Formula	Symmetry	Method	Result
C6H8Li2O10S2	P-1, No. 2	r2SCAN+rVV10	average QTAIM charge of Li 0.92 e; average QTAIM charge of H 0.51 e; average QTAIM charge of C 0.15 e; average QTAIM charge of O -1.36 e; average QTAIM charge of S 3.40 e
ErAlGe	Cmcm	DFT-r2SCAN	average QTAIM charge of Er 1.47 e; average QTAIM charge of Al 0.63 e; average QTAIM charge of Ge -2.10 e
C15H13ClN2OS	P-1, No. 2	r2SCAN+rVV10	average QTAIM charge of C 0.19 e; average QTAIM charge of H 0.10 e; average QTAIM charge of O -1.15 e; average QTAIM charge of N -1.36 e; average QTAIM charge of S -0.07 e; average QTAIM charge of Cl -0.25 e
Ba2Pd3Sn	R-3m, No. 166	DFT-r2SCAN	average QTAIM charge of Ba 1.16 e; average QTAIM charge of Pd -0.71 e; average QTAIM charge of Sn -0.20 e
AcCuCl4	I41/a, No. 88	r2SCAN+rVV10	average QTAIM charge of Cu 0.69 e; average QTAIM charge of Ac 2.26 e; average QTAIM charge of Cl -0.74 e
Cs2MgZnSb2	Ibam	r2SCAN+rVV10	average QTAIM charge of Cs 0.68 e; average QTAIM charge of Mg 1.54 e; average QTAIM charge of Zn 0.33 e; average QTAIM charge of Sb -1.61 e
Cs3Cu8Se6	C2/m, No. 12	DFT-r2SCAN	average QTAIM charge of Cs 0.77 e; average QTAIM charge of Cu 0.35 e; average QTAIM charge of Se -0.84 e
Y5Pd6	Cmmm, No. 65	DFT-r2SCAN	average QTAIM charge of Y 1.69 e; average QTAIM charge of Pd -1.41 e
BaAlSn	Pnma, No. 62	DFT-r2SCAN	average QTAIM charge of Ba 1.20 e; average QTAIM charge of Al 0.45 e; average QTAIM charge of Sn -1.66 e
CuPdP2O7	C2, No. 5	r2SCAN+U	average QTAIM charge of Cu 1.38 e; average QTAIM charge of Pd 1.06 e; average QTAIM charge of P 3.89 e; average QTAIM charge of O -1.46 e
Y3Co2Ge7	Cmmm, No. 65	DFT-r2SCAN	average QTAIM charge of Y 1.66 e; average QTAIM charge of Co -0.54 e; average QTAIM charge of Ge -0.56 e
TiNbSn	P63/mmc, No. 194	DFT-r2SCAN	average QTAIM charge of Ti 1.04 e; average QTAIM charge of Nb 0.19 e; average QTAIM charge of Sn -1.22 e
Cr3O8	Pnnm, No. 58	r2SCAN+U	average QTAIM charge of Cr 2.20 e; average QTAIM charge of O -0.82 e
Zr4Al11Ge	Pmmm, No. 47	DFT-r2SCAN	average QTAIM charge of Zr 0.88 e; average QTAIM charge of Al -0.19 e; average QTAIM charge of Ge -1.42 e
Y3RuN	Cmcm	DFT-r2SCAN	average QTAIM charge of Y 1.46 e; average QTAIM charge of Ru -2.39 e; average QTAIM charge of N -2.00 e
Y4FeZn	C2/c, No. 15	DFT-r2SCAN	average QTAIM charge of Y 1.07 e; average QTAIM charge of Fe -2.22 e; average QTAIM charge of Zn -2.07 e
Na2Ag2HgCl6	C2/m	r2SCAN+rVV10	average QTAIM charge of Na 0.88 e; average QTAIM charge of Ag 0.63 e; average QTAIM charge of Hg 0.92 e; average QTAIM charge of Cl -0.66 e
CaMgSe2	R-3m	DFT-r2SCAN	average QTAIM charge of Ca 1.49 e; average QTAIM charge of Mg 1.69 e; average QTAIM charge of Se -1.59 e
Sr2CaTe3	Immm, No. 71	r2SCAN+rVV10	average QTAIM charge of Sr 1.48 e; average QTAIM charge of Ca 1.50 e; average QTAIM charge of Te -1.48 e
CaIn2S4	Cccm, No. 66	DFT-r2SCAN	average QTAIM charge of Ca 1.59 e; average QTAIM charge of In 1.34 e; average QTAIM charge of S -1.07 e
LaRhHg	Cmcm, No. 63	DFT-r2SCAN	average QTAIM charge of La 1.44 e; average QTAIM charge of Rh -1.01 e; average QTAIM charge of Hg -0.42 e
Pd5Au	C2/m	DFT-r2SCAN	average QTAIM charge of Pd 0.03 e; average QTAIM charge of Au -0.16 e
TiNbMn	Imma	DFT-r2SCAN	average QTAIM charge of Ti 1.14 e; average QTAIM charge of Nb -0.29 e; average QTAIM charge of Mn -0.85 e
Li2ZnCl4	Fd-3m, No. 227	DFT-r2SCAN	average QTAIM charge of Li 0.91 e; average QTAIM charge of Zn 1.20 e; average QTAIM charge of Cl -0.76 e